Calculated properties

MoO(NH₃)Cl on Mo/N-terminated β-Mo₂N(001) by rev-vdW-DF2 -> intra-adsorbate Mo–O bond length 1.86 Å